optB86b-vdW predicts that a 5-layer stack of WSe2 in AbA BcB AbA CaC AbA stacking (sites lettered from the bottom, anions in capitals) (remark: not checked against measurements) has an a (fixed at the monolayer value) of 3.297 Å, an interlayer binding energy Eb per interface of 24.83 meV/Å², an out-of-plane potential difference (top minus bottom, in vacuum) of 0.2 mV and a 2D electric polarization along the upward surface normal of 0.002 pC/m.